Q: What does HSE06 hybrid DFT give for Al3BAs3Sb (P3m1)?
A: The ΔHf is -0.2 eV atom⁻¹.

Q: What does r2SCAN meta-GGA give for NaLaTe2 (R-3m)?
A: The ΔHf is -1.7 eV atom⁻¹.

Task: estimate the r2SCAN+rVV10 result for Co3InN (Pm-3m).
Answer: ΔHf -0.1 eV atom⁻¹

Task: estimate the r2SCAN meta-GGA result for LaNaS2 (R3m).
Answer: ΔHf -2.1 eV atom⁻¹